DFT results

Formula & Case & Theory & Remark & Result \\
\hline
Si₀.₅Ge₀.₅(100): OH on each dimer Si, H on each dimer Ge, on alternate sides of the row & etch step (*GeH)(*Si)2Si(OH) + HF(g) → (*Si)2SiF(OH) + *GeH2 (HF breaking the Si-Ge dimer bond), Si site with starting neighbours O 1.66 Å, Si 2.35 Å, Si 2.37 Å, Ge 2.47 Å, cell area 1.22 nm² & RPBE//r²SCAN+rVV10 & r2SCAN+rVV10 missed its lab check on barriers; one random arrangement of the alloy & barrier height measured from the adsorbed state 1.56 eV; energy of the TS referenced to the separated reactants 1.26 eV; reverse barrier 2.15 eV \\
α-cristobalite SiO2(101) with 4.9 single silanols per nm² & reaction O-Co(C5H5)* + H2O2 → O-Co(OOH)* + CpH (co-reactant's ligand exchange; following O-H* + CoCp2 → O-Co(C5H5)* + CpH; the grafted Co is bonded to one O and one OH of the surface), 1.63 nm² cell & RPBE//r²SCAN+rVV10 & r2SCAN+rVV10 missed its lab check on barriers; a lower path may exist; a spin crossing wasn't calculated; the reference surface isn't in its lowest form; the reference surface relaxed to a lower form; the surface rearranged as it relaxed & ΔE‡ (from the adsorbed state) 1.15 eV; apparent barrier referenced to separated reactants 0.54 eV; E_a,rev (from adsorbed products) 0.77 eV; energetic span δE, max(E_j − E_i) with state j after state i, desorption included 1.15 eV \\
hydroxylated MgO(111), with 13.1 bridging OH per nm² & reaction O-H* + SiH3(NiPr2) → O-SiH3* + HNiPr2 (first ligand exchange), simulation box cross-sectional area: 0.91 nm2 & RPBE//r²SCAN+rVV10 & r2SCAN+rVV10 missed its lab check on barriers; a higher saddle may lie on the way; a lower path may exist & activation energy, taken as the largest minimum-to-saddle rise 1.38 eV; E(TS) − E(separated reactants) 1.74 eV; reverse energy barrier, maximum climb from a local minimum to a saddle point 2.14 eV; overall barrier height including desorption, max(E_j − E_i) over all states i and later states j 1.74 eV \\
hydroxylated α-Al2O3(0001), with 15.3 bridging OH per nm² & reaction O-H* + (O)2SiCl2* → (O)3SiCl* + HCl (later ligand exchange; following O-H* + SiCl4 → O-SiCl3* + HCl and then O-H* + O-SiCl3* → (O)2SiCl2* + HCl; the grafted Si is bonded to two O of the surface), 1.37 nm² cell & HSE06-D3(BJ)//r²SCAN+rVV10 & r2SCAN+rVV10 missed its lab check on barriers & activation energy 0.39 eV; activation barrier for the reverse reaction, starting from the adsorbed products 0.22 eV; overall barrier height including desorption, max(E_j − E_i) over all states i and later states j 0.65 eV \\
Ge(111), with one H on each top Ge atom & etch step (*Ge)SiH3 → *GeH + SiH2(g) (SiH2 leaving), 1.25 nm² cell & HSE06-D3(BJ)//r²SCAN+rVV10 with a ωB97M-V cluster correction & r2SCAN+rVV10 missed its lab check on barriers; a lower path may exist; no saddle was found & activation energy 2.90 eV \\
clean w-ZnO(101̄0) & ligand transfer O* + PF5 → O-PF4* + F*, which hands F to a top Zn atom (originally bonded to 3 O), periodic surface cell, 1.34 nm² in area & RPBE//r²SCAN+rVV10 & not checked against measurements & barrier height measured from the adsorbed state 0.27 eV; energy of the TS referenced to the separated reactants -0.34 eV; reverse barrier 0.51 eV \\
hydroxylated monoclinic HfO₂(1̄11) with 2.3 terminal OH, 2.3 bridging OH and 2.3 H₂O per nm² & reaction O-H* + ZnEt2 → O-ZnEt* + C2H6 (first ligand exchange), slab model with a 1.31 nm² lateral cell & ωB97M-V//r²SCAN+rVV10 & r2SCAN+rVV10 missed its lab check on barriers; other bonds change too & ΔE‡ (from the adsorbed state) 0.70 eV; apparent barrier referenced to separated reactants -0.41 eV; E_a,rev (from adsorbed products) 1.29 eV; energetic span δE, max(E_j − E_i) with state j after state i, desorption included 0.70 eV \\
fluorine-terminated m-ZrO₂(1̄11) with a F surface density of 18.0 nm⁻² & ligand transfer F* + AlCl(CH3)2 → Cl* + AlF(CH3)2, which hands Cl to a top Zr atom (originally bonded to 5 F and 3 O; already with 1 Cl in place of as many F), periodic surface cell, 1.33 nm² in area & HSE06-D3(BJ)//r²SCAN+rVV10 & r2SCAN+rVV10 missed its lab check on barriers; a lower path may exist; the starting surface has a lower form; the surface is metastable, as it has a lower form & barrier height measured from the adsorbed state 0.94 eV; energy of the TS referenced to the separated reactants -0.71 eV; reverse activation barrier relative to the adsorbed products 0.29 eV \\